As$_{4}$Mg$_{3}$Na$_{2}$Rb$_{2}$Zn in Fmm2; r2SCAN; m$_{e}$*: 0.15 m₀
CsLaS2 in R-3m; DD-RSH-CAM; calculated band gap: 3.93 eV
B$_{4}$Nb$_{3}$ in Immm, +4.5% shear strain between [010] and [001]; HSE06; calculated band gap: 0.00 eV; vs experiment: unstrained B4Nb3 (Immm): band gap 0 eV (metallic, no gap)
trirutile Bi$_{2}$MgO$_{6}$; N12 (remark: without LO-TO splitting); highest phonon wavenumber at q = 0 (without LO–TO splitting): 637 cm^-1
GaN (gallium mononitride), +2.25% shear strain between [1-100] and [11-20]; HSE06; calculated minimum vertical band gap: 3.138 eV; strain-induced change in total energy: 2.096 meV per atom; τ: 2.630 GPa; vs experiment: unstrained GaN (2H, P63mc): band gap 3.4 eV
Li2ZnBr3Cl in Cm; SG4; aggregate shear-wave velocity V$_{S}$: 1.347 km s⁻¹; Debye temperature from elastic wave velocities: 150.8 K
Cs$_{2}$F$_{5}$Mo in P4/mmm, +0.75% biaxial strain in the (001) plane; PBEsol (remark: not the ground state); average volume per atom: 22.7 Å3/atom
Ni2In-type SrF2 in P63/mmc; RPA@r2SCAN; E$_{form}$: -4.04 eV/atom; vs experiment: SrF2 (cubic, Fm-3m): formation enthalpy -1217.1 kJ/mol (298 K)